Simulation summary

hexagonal GaN, Sn incorporated on the Ga sublattice complexed with a N vacancy (Sn(Ga)–V(N)), charge +1, spin 1/2, about C1 symmetry, nucleus: Ga with 4 N at 1.93 to 1.95 Å, 3.13 Å from the atom with the most spin / PBEsol on HSE06 geometries (remark: the isotropic part lacks core polarization) / Fermi contact term for ⁶⁹Ga: 65.4 MHz / Ga-69 dipolar hyperfine constant A_dip (A∥ = A_iso + 2A_dip): 2.59 MHz
monoclinic Ga2O3, Be incorporated on the Ga sublattice complexed with Ti incorporated on the Ga sublattice (Be(Ga)–Ti(Ga)), charge +1, spin 1/2, on the Ga site with 4 O at a mean 1.84 Å and the Ga site with 6 O at a mean 2.00 Å, about Cs symmetry, nucleus: Ga with 6 O at 1.94 to 2.10 Å, 4.18 Å from the atom with the most spin, mean of 2 alike / DD-PBE0 on HSE06 geometries (remark: the isotropic part lacks core polarization) / Fermi contact term for ⁶⁹Ga: -3.12 MHz / Ga-69 dipolar hyperfine constant A_dip (A∥ = A_iso + 2A_dip): 0.22 MHz